Calculated properties

When Co at the Mo position in 2H-molybdenum disulfide is calculated with HSE06, the distance from the Co atom to its nearest neighbour, S (charge 0) is 2.40 Å, the displacement of the Co atom from the lattice site (charge 0) is 0.08 Å, the distance from the Co atom to its nearest neighbour, S (charge -1) is 2.40 Å, the displacement of the Co atom from the lattice site (charge -1) is 0.06 Å, the distance from the Co atom to its nearest neighbour, S (charge -2) is 2.39 Å and the displacement of the Co atom from the lattice site (charge -2) is 0.02 Å.